First-principles data

According to DFT-LDA, an Al-on-In substitution in Sc3InN4 [#139] (1 in 4) has a theoretical largest energy gap near the Fermi level of 0.449 eV and a theoretical energy of the lowest unoccupied state relative to the highest occupied state of 0.449 eV. According to DFT (PBE), a Cl-on-O substitution (next to 2 Ge) in GeSiN2O [#8] (1 in 6) has a lattice parameter a of 5.696 Å, a b of 9.444 Å, a lattice parameter c of 5.060 Å, a ⟨dNN⟩ (dopant site, 2-fold coordination) of 2.337 Å and an atomic volume change ΔΩ/Ω0 of 3.055 %.